compound  space group  case  method  result
IrRhCo$_{2}$  Cm  [010] axis strained uniaxially by +2%  optB86b-vdW  mean density of states in a window of roughly ±0.2 eV centred on E$_{F}$ 1.455 states/eV per atom; average Fermi velocity 3.071 10⁵ m/s; spin polarization P close to the Fermi level -8.49 %; largest local magnetic moment (spin contribution) 1.144 Bohr magnetons
InBSb$_{2}$  P$\bar{4}$m2  +1% (100) biaxial strain  PBE+D4  volume per atom 26.2 Å³/atom